an isolated pair of neutral Ca and Ag atoms, lowest electronic state found, head-on collision, by centre-of-mass energy | scalar-relativistic LDA (remark: not checked against measurements) | internuclear separation at closest approach for E = 1000 eV: 0.590 Å | internuclear separation at closest approach for E = 3000 eV: 0.4025 Å
isolated neutral Fe–In diatomic system, lowest electronic state found, head-on collision, by centre-of-mass energy | scalar-relativistic LDA (remark: not checked against measurements) | internuclear separation at closest approach for E = 1 eV: 1.863 Å | internuclear separation at closest approach for E = 3 eV: 1.764 Å | internuclear separation at closest approach for E = 10 eV: 1.582 Å | internuclear separation at closest approach for E = 30 eV: 1.356 Å | internuclear separation at closest approach for E = 100 eV: 1.089 Å | internuclear separation at closest approach for E = 300 eV: 0.838 Å